MoWTiHf2N5 (space group Imm2) by r2SCAN → density of states within about 0.2 eV of the Fermi level 0.347 states/eV per atom
Al2Cr3MoC2 (space group P3m1), +0.5% biaxial strain parallel to (10-10) by r2SCAN+SOC → density of states within about 0.2 eV of the Fermi level 0.689 states/eV per atom